regular-density glassy SiO$_{2}$ (structure created by bond switching), reaction Si-O + H2 → Si-H + H-O of one molecule with one Si-O bond, single site chosen for a low-energy product: bond length 1.64 Å, Si under attack with 4 O neighbors, departing O with 2 Si neighbors and a bond angle of 143°
functional: r2SCAN+rVV10
remark: the glass is a bond-switching model
zero-point energy correction to the pre-reaction complex energy (relative to the free gas and the empty glass): 0.03 eV
ZPE correction to the TS energy (relative to the gas-phase molecule and the empty glass): 0.12 eV
ZPE-corrected minus uncorrected reaction energy (both measured from the free gas and the empty glass): 0.24 eV

FSG dielectric (SiOF) with [F] = 7 at.% (Si$_{36}$F$_{8}$O$_{68}$), reaction Si-F + H2S → Si-SH + HF of one molecule with one Si-F bond, for a single 1.58 Å bond judged typical, the attacked silicon binding fluorine at 1.58 Å and three oxygen atoms at 1.60, 1.62 and 1.62 Å, the leaving fluorine binding 1 Si
functional: r2SCAN+rVV10
remark: the glass is a bond-switching model
zero-point energy correction to the pre-reaction complex energy (relative to the free gas and the empty glass): 0.05 eV
ZPE correction to the TS energy (relative to the gas-phase molecule and the empty glass): 0.00 eV
ZPE of products minus ZPE of reactants (free gas and empty glass as reactants, by-product removed to the gas phase): 0.04 eV

hydrogenated a-Si containing 10 atomic percent hydrogen (represented by H$_{12}$Si$_{108}$), reaction Si-H + HCl → Si-Cl + H2 of one molecule with one Si-H bond, chosen typical bond 1.49 Å, attacked Si 2×H + 2×Si, leaving H 1×Si
functional: r2SCAN+rVV10
remark: a learned potential made the glass; some cells of the glass have a lower form
zero-point energy correction to the pre-reaction complex energy (relative to the free gas and the empty glass): 0.04 eV
ZPE correction to the TS energy (relative to the gas-phase molecule and the empty glass): 0.02 eV
ZPE of products minus ZPE of reactants (free gas and empty glass as reactants, by-product removed to the gas phase): -0.08 eV

borophosphosilicate glass with a 3:2:14 molar ratio of boron to phosphorus to silicon (model composition Si$_{28}$B$_{6}$P$_{4}$O$_{75}$), reaction Si-O + HBr → Si-Br + H-O of one molecule with one Si-O bond, at one 1.6 Å bond selected for low product energy, attacked Si coordinated by 4 O, leaving O by 1 B and 1 Si, Si–O–B angle 140°
functional: r2SCAN+rVV10
remark: the glass is a bond-switching model
zero-point energy correction to the pre-reaction complex energy (relative to the free gas and the empty glass): 0.04 eV
ZPE-corrected minus uncorrected reaction energy (both measured from the free gas and the empty glass): 0.16 eV

amorphous Zn2SiO4, reaction Si-O + NH3 → Si-NH2 + H-O of one molecule with one Si-O bond, at one 1.6 Å bond picked for a low transition state, with the attacked Si bonded to 4 O, and the leaving O to 1 Si and 1 Zn at an angle of 109° to the bond
functional: r2SCAN+rVV10
remark: a learned potential made the glass; other bonds change too; includes a lasting rearrangement of the glass
zero-point energy correction to the pre-reaction complex energy (relative to the free gas and the empty glass): 0.16 eV
ZPE-corrected minus uncorrected reaction energy (both measured from the free gas and the empty glass): 0.13 eV

a-SiOCN containing 11 at.% H (Si$_{40}$O$_{40}$N$_{18}$C$_{10}$H$_{14}$ cell), reaction Si-O + HCl → Si-Cl + H-O of one molecule with one Si-O bond, one typical bond, r = 1.62 Å, θ(Si–O–Si) = 120°, nearest neighbors of attacked Si: 3 O and 1 N, of leaving O: 2 Si
functional: r2SCAN+rVV10
remark: the glass is a bond-switching model
zero-point energy correction to the pre-reaction complex energy (relative to the free gas and the empty glass): 0.06 eV

GeSe$_{2}$ (amorphous), reaction Se-Se + H2 → Se-H + H-Se of one molecule with one Se-Se bond, at one 2.41 Å bond picked for a low transition state, with the attacked Se bonded to 1 Ge and 1 Se, and the leaving Se to 1 Se and 1 Ge at an angle of 96° to the bond
functional: r2SCAN+rVV10
remark: a learned potential made the glass
zero-point energy correction to the pre-reaction complex energy (relative to the free gas and the empty glass): 0.07 eV
ZPE correction to the TS energy (relative to the gas-phase molecule and the empty glass): 0.07 eV

amorphous GeSe, reaction Ge-Ge + H2S → Ge-SH + H-Ge of one molecule with one Ge-Ge bond, at one 2.5 Å bond picked for a low product and as typical, with the attacked Ge bonded to 3 Se and 1 Ge, and the leaving Ge to 4 Ge at angles of 82°, 107° and 112° to the bond
functional: r2SCAN+rVV10
remark: a learned potential made the glass
zero-point energy correction to the pre-reaction complex energy (relative to the free gas and the empty glass): 0.09 eV
ZPE correction to the TS energy (relative to the gas-phase molecule and the empty glass): 0.01 eV
ZPE-corrected minus uncorrected reaction energy (both measured from the free gas and the empty glass): 0.05 eV

CaMgSi$_{2}$O$_{6}$ (amorphous), reaction Mg-O + NH3 → Mg-NH2 + H-O of one molecule with one Mg-O bond, bond length 1.99 Å (representative site), attacked Mg bonded to 5 O, leaving O bonded to 1 Si, 1 Mg and 1 Ca, angles to the bond 101° and 114°
functional: r2SCAN+rVV10
remark: a learned potential made the glass; other bonds change too
zero-point energy correction to the pre-reaction complex energy (relative to the free gas and the empty glass): 0.13 eV

amorphous SiO$_{2}$ with one OH group per six Si atoms (Si$_{36}$O$_{75}$H$_{6}$ model), reaction Si-OH + HBr → Si-Br + H2O of one molecule with one Si-OH bond, for one reaction site picked to give a low-energy transition state, where O joining 1 H and 1 Si at 125° is displaced from Si bonded to 4 O, breaking a 1.61 Å bond
functional: r2SCAN+rVV10
remark: the glass is a bond-switching model
zero-point energy correction to the pre-reaction complex energy (relative to the free gas and the empty glass): 0.05 eV
ZPE of products minus ZPE of reactants (free gas and empty glass as reactants, by-product removed to the gas phase): 0.06 eV

La$_{2}$Si$_{2}$O$_{7}$ (amorphous), reaction La-O + H2S → La-SH + H-O of one molecule with one La-O bond, single representative site, r(La–O) = 2.43 Å, 6 O on the attacked La, 1 Si + 2 La on the leaving O, angles to the bond 116°/136°
functional: r2SCAN+rVV10
remark: a learned potential made the glass; other bonds change too
zero-point energy correction to the pre-reaction complex energy (relative to the free gas and the empty glass): 0.12 eV

Nb$_{2}$O$_{5}$ (amorphous), reaction Nb-O + H2 → Nb-H + H-O of one molecule with one Nb-O bond, single 3.99 Å bond picked for low TS energy, attacked Nb 6-fold coordinated by O, leaving O 2-fold coordinated by Nb with its other bonds at 55° and 167° to this one
functional: r2SCAN+rVV10
remark: a learned potential made the glass; other bonds change too; counted from a lower form of the glass
zero-point energy correction to the pre-reaction complex energy (relative to the free gas and the empty glass): 0.16 eV

amorphous LaAlO3, reaction Al-O + CH3OH → Al-OCH3 + H-O of one molecule with one Al-O bond, at one 1.78 Å bond picked for a low transition state and for a low product, with the attacked Al bonded to 4 O, and the leaving O to 3 Al and 1 La at angles of 91°, 92° and 175° to the bond
functional: r2SCAN+rVV10
remark: a learned potential made the glass
zero-point energy correction to the pre-reaction complex energy (relative to the free gas and the empty glass): 0.14 eV

Al$_{2}$SiO$_{5}$ (amorphous), reaction Si-O + HCl → Si-Cl + H-O of one molecule with one Si-O bond, one representative site, d(Si–O) = 1.61 Å, ∠Si–O–Si = 144°, attacked Si bound to 4 O, leaving O to 2 Si
functional: r2SCAN+rVV10
remark: a learned potential made the glass; other bonds change too; includes a lasting rearrangement of the glass
zero-point energy correction to the pre-reaction complex energy (relative to the free gas and the empty glass): 0.07 eV
ZPE-corrected minus uncorrected reaction energy (both measured from the free gas and the empty glass): 0.16 eV

MgSiO$_{3}$ (amorphous), reaction Mg-O + NH3 → Mg-NH2 + H-O of one molecule with one Mg-O bond, single 1.97 Å bond chosen for low E$_{TS}$, 4 O around the attacked Mg, 1 Si and 2 Mg around the leaving O, whose other bonds make 91° and 141° with this one
functional: r2SCAN+rVV10
remark: a learned potential made the glass; other bonds change too
zero-point energy correction to the pre-reaction complex energy (relative to the free gas and the empty glass): 0.14 eV

a-SiBCN containing 8 at.% H (Si$_{28}$B$_{24}$N$_{54}$C$_{8}$H$_{10}$ cell), reaction B-C + CH3OH → B-OCH3 + H-C of one molecule with one B-C bond, for cleavage of one typical B–C bond of length 1.6 Å, B center bound to 2 N and 1 C, departing C bound to 4 B, angles at C of 108°, 118° and 119° to the bond
functional: r2SCAN+rVV10
remark: the glass is a bond-switching model; this glass's gap and easiest reactions may be those of defects
zero-point energy correction to the pre-reaction complex energy (relative to the free gas and the empty glass): 0.04 eV
ZPE correction to the TS energy (relative to the gas-phase molecule and the empty glass): -0.03 eV
ZPE-corrected minus uncorrected reaction energy (both measured from the free gas and the empty glass): 0.11 eV